Simulation summary

Sr<sub>3</sub>STe<sub>2</sub> (space group P-3m1) | PET-OMat-S (machine-learned potential) | elastic constant C44: 29.53 GPa | Poisson's ratio (Hill average): 0.240 | longitudinal speed of sound in a polycrystal: 3.882 km/s | transverse speed of sound in a polycrystal: 2.270 km/s | elastic Debye temperature: 230.6 K
Fr<sub>2</sub>TlGaCl<sub>6</sub> (space group Fm-3m) | PBEsol+SOC | elastic constant C44: 5.73 GPa | Poisson's ratio (Hill average): 0.326 | longitudinal speed of sound in a polycrystal: 2.645 km/s | transverse speed of sound in a polycrystal: 1.345 km/s | elastic Debye temperature: 143.2 K
Ga<sub>2</sub>Al<sub>5</sub>As<sub>5</sub>P<sub>2</sub> (space group R3m) | PET-OMat-S (machine-learned potential) | elastic constant C44: 36.40 GPa | Poisson's ratio (Hill average): 0.252 | Vickers hardness (empirical estimate): 6.192 GPa | longitudinal speed of sound in a polycrystal: 5.778 km/s | transverse speed of sound in a polycrystal: 3.329 km/s | elastic Debye temperature: 388.2 K
Lu<sub>2</sub>Mn<sub>3</sub>Fe (space group R-3m) | SevenNet-0 (machine-learned potential) | elastic constant C44: 20.05 GPa | Poisson's ratio (Hill average): 0.415 | longitudinal speed of sound in a polycrystal: 3.445 km/s | transverse speed of sound in a polycrystal: 1.315 km/s | elastic Debye temperature: 180.1 K
TiSn<sub>2</sub>Te<sub>6</sub> (space group P-31m) | HSE06+D3(BJ) | elastic constant C44: 6.17 GPa | Poisson's ratio (Hill average): 0.392
Cd<sub>3</sub>Mg<sub>3</sub>S<sub>5</sub>Te (space group P3m1) | SevenNet-0 (machine-learned potential) | elastic constant C44: 12.67 GPa | Poisson's ratio (Hill average): 0.362 | longitudinal speed of sound in a polycrystal: 4.261 km/s | transverse speed of sound in a polycrystal: 1.984 km/s | elastic Debye temperature: 224.2 K
TiNiSi<sub>4</sub> (space group R-3m) | PET-OMAD-S (machine-learned potential) | elastic constant C44: 97.08 GPa | Poisson's ratio (Hill average): 0.284 | longitudinal speed of sound in a polycrystal: 7.390 km/s | transverse speed of sound in a polycrystal: 4.057 km/s | elastic Debye temperature: 553.4 K
Zr3NbGa2N2 (space group P3m1) | SevenNet-0 (machine-learned potential) | elastic constant C44: 52.96 GPa | Poisson's ratio (Hill average): 0.365 | longitudinal speed of sound in a polycrystal: 5.472 km/s | transverse speed of sound in a polycrystal: 2.523 km/s | elastic Debye temperature: 336.0 K
Li<sub>2</sub>Ca<sub>2</sub>SbBi (space group P-6m2) | SevenNet-l3i5 (machine-learned potential) | elastic constant C44: 19.44 GPa | Poisson's ratio (Hill average): 0.278 | longitudinal speed of sound in a polycrystal: 3.549 km/s | transverse speed of sound in a polycrystal: 1.967 km/s | elastic Debye temperature: 221.5 K
VIrGa (space group P-62m) | MACE-MPA-0 (machine-learned potential) | elastic constant C44: 51.15 GPa | Poisson's ratio (Hill average): 0.345 | longitudinal speed of sound in a polycrystal: 4.789 km/s | transverse speed of sound in a polycrystal: 2.329 km/s | elastic Debye temperature: 321.0 K
ScAs3Te6 (space group R3m) | PET-OMAD-S+D3(BJ) (machine-learned potential) | elastic constant C44: 42.19 GPa | Poisson's ratio (Hill average): 0.270
TiNbAl<sub>2</sub> (space group P4/mmm) | PET-OMAD-S (machine-learned potential) | elastic constant C44: 113.1 GPa | Poisson's ratio (Hill average): 0.276
LaPtAs (space group P6<sub>3</sub>/mmc) | GGA-PBEsol | elastic constant C44: 39.24 GPa | Drude plasma energy (mean over directions): 1.953 eV | Drude plasma energy (in the basal plane): 2.238 eV | Drude plasma energy (along c): 1.194 eV | resistivity times mean free path, ρλ (mean over directions): 53.23 10⁻¹⁶ Ω m² | resistivity times mean free path, ρλ (in the basal plane): 42.27 10⁻¹⁶ Ω m²
Hf<sub>2</sub>CAl (space group R3m) | MACE-MPA-0 (machine-learned potential) | elastic constant C44: 89.88 GPa | Poisson's ratio (Hill average): 0.255 | longitudinal speed of sound in a polycrystal: 5.242 km/s | transverse speed of sound in a polycrystal: 3.006 km/s | elastic Debye temperature: 389.8 K
RhCo<sub>2</sub>Sn (space group P4/mmm) | HSE | elastic constant C44: 79.84 GPa | largest spin moment on one atom: 1.925 μB
ZrCdGa2 (space group P4/mmm) | SevenNet-l3i5 (machine-learned potential) | elastic constant C44: 18.02 GPa | Poisson's ratio (Hill average): 0.401 | longitudinal speed of sound in a polycrystal: 3.948 km/s | transverse speed of sound in a polycrystal: 1.608 km/s | elastic Debye temperature: 204.6 K
HfAgCu (space group I4mm) | HSE | elastic constant C44: 59.69 GPa | Poisson's ratio (Hill average): 0.374
AuGaSn (space group F-43m) | GGA-PBEsol | elastic constant C44: 12.38 GPa | Poisson's ratio (Hill average): 0.424 | longitudinal speed of sound in a polycrystal: 3.153 km/s | transverse speed of sound in a polycrystal: 1.147 km/s | elastic Debye temperature: 138.8 K
AgCu3Pt2 (space group P3m1) | PET-OMat-S (machine-learned potential) | elastic constant C44: 43.44 GPa | Poisson's ratio (Hill average): 0.336 | longitudinal speed of sound in a polycrystal: 4.255 km/s | transverse speed of sound in a polycrystal: 2.116 km/s | elastic Debye temperature: 292.1 K
Ca<sub>2</sub>ScBiO<sub>6</sub> (space group R-3) | MACE-MPA-0+D3(BJ) (machine-learned potential) | elastic constant C44: 69.06 GPa | Poisson's ratio (Hill average): 0.293 | longitudinal speed of sound in a polycrystal: 6.440 km/s | transverse speed of sound in a polycrystal: 3.485 km/s | elastic Debye temperature: 487.2 K
KBaTi2O6 (space group Fm-3m) | GGA-PBEsol | elastic constant C44: 93.36 GPa | largest spin moment on one atom: 0.147 μB | Poisson's ratio (Hill average): 0.253 | longitudinal speed of sound in a polycrystal: 7.771 km/s | transverse speed of sound in a polycrystal: 4.468 km/s | elastic Debye temperature: 640.5 K
Sr3As2 (space group P-3m1) | PET-OMAD-S (machine-learned potential) | elastic constant C44: 27.66 GPa | Poisson's ratio (Hill average): 0.298 | longitudinal speed of sound in a polycrystal: 3.487 km/s | transverse speed of sound in a polycrystal: 1.870 km/s | elastic Debye temperature: 196.8 K
Sr2PtSe (space group R-3m) | PET-MAD-S 1.6+D3(BJ) (machine-learned potential) | elastic constant C44: 37.26 GPa | Poisson's ratio (Hill average): 0.247 | longitudinal speed of sound in a polycrystal: 3.592 km/s | transverse speed of sound in a polycrystal: 2.081 km/s | elastic Debye temperature: 223.3 K
YAg<sub>2</sub>Si<sub>2</sub> (space group I4/mmm) | PET-OMat-S (machine-learned potential) | elastic constant C44: 55.32 GPa | Poisson's ratio (Hill average): 0.287 | longitudinal speed of sound in a polycrystal: 5.022 km/s | transverse speed of sound in a polycrystal: 2.746 km/s | elastic Debye temperature: 344.1 K
Ti2SbS (space group R3m) | MACE-MPA-0 (machine-learned potential) | elastic constant C44: 65.13 GPa | Poisson's ratio (Hill average): 0.286 | longitudinal speed of sound in a polycrystal: 5.104 km/s | transverse speed of sound in a polycrystal: 2.796 km/s | elastic Debye temperature: 358.2 K
NaTlCu<sub>2</sub>Te<sub>2</sub> (space group P-3m1) | PET-OMAD-S (machine-learned potential) | elastic constant C44: 13.81 GPa | Poisson's ratio (Hill average): 0.276 | longitudinal speed of sound in a polycrystal: 3.072 km/s | transverse speed of sound in a polycrystal: 1.708 km/s | elastic Debye temperature: 193.6 K
RbBaP (space group P6<sub>3</sub>/mmc) | MACE-MPA-0 (machine-learned potential) | elastic constant C44: 21.86 GPa | Poisson's ratio (Hill average): 0.266 | longitudinal speed of sound in a polycrystal: 3.532 km/s | transverse speed of sound in a polycrystal: 1.993 km/s | elastic Debye temperature: 205.7 K
In<sub>2</sub>Ga<sub>3</sub>P<sub>4</sub>Sb (space group R3m) | GGA-PBEsol | elastic constant C44: 33.01 GPa | Poisson's ratio (Hill average): 0.275 | Vickers hardness (empirical estimate): 5.391 GPa | longitudinal speed of sound in a polycrystal: 4.915 km/s | transverse speed of sound in a polycrystal: 2.738 km/s | elastic Debye temperature: 315.3 K
Ag2ScBSe4 (space group I-4) | MACE-MPA-0 (machine-learned potential) | elastic constant C44: 12.07 GPa | Poisson's ratio (Hill average): 0.399 | longitudinal speed of sound in a polycrystal: 3.678 km/s | transverse speed of sound in a polycrystal: 1.510 km/s | elastic Debye temperature: 176.6 K
Ca<sub>2</sub>IrH<sub>5</sub> (space group I4mm) | PET-OMAD-S (machine-learned potential) | elastic constant C44: 34.43 GPa | Poisson's ratio (Hill average): 0.189 | longitudinal speed of sound in a polycrystal: 4.564 km/s | transverse speed of sound in a polycrystal: 2.827 km/s | elastic Debye temperature: 413.2 K
NaZnCl<sub>3</sub> (space group R-3) | MACE-MPA-0 (machine-learned potential) | elastic constant C44: 8.42 GPa | Poisson's ratio (Hill average): 0.374 | longitudinal speed of sound in a polycrystal: 3.749 km/s | transverse speed of sound in a polycrystal: 1.683 km/s | elastic Debye temperature: 198.4 K
MgNbSb (space group P4/nmm) | PET-OMAD-S (machine-learned potential) (remark: doubtful: the cell is unstable against strain in DFT) | elastic constant C44: 33.95 GPa | Poisson's ratio (Hill average): 0.368